Q: What does PBEsol give for a tin substitutional on zirconium in ZrTa₂NbN₄ [P4mm] (on 1 of 4 sublattice sites)?
A: The density of states within about 0.4 eV of the Fermi level is 0.373 states/eV per atom.

Q: What does mBEEF give for a neutral vacancy on the hafnium sublattice (site 1 of 2) in Hf₂NbSiC₄ [Pmc2₁] (32-atom simulation cell) (remark: doubtful: the average over energy may be far from the value at the Fermi level itself, and can even change the other way)?
A: The density of states within about 0.4 eV of the Fermi level is 0.183 states/eV per atom.

Q: What does PBEsol give for the (101) surface plane of Hf₂Ge [I4/mcm] (6.1-Å-thick slab)?
A: The surface energy is 2.20 J/m2.

Q: What does MACE-MPA-0 (machine-learned potential) give for a neutral vacancy on the antimony sublattice (5-fold site) in Sr₂Rh₄BiSb₃ [C222] (30 atoms per supercell, pure elements as reference)?
A: The formation energy is 3.21 eV.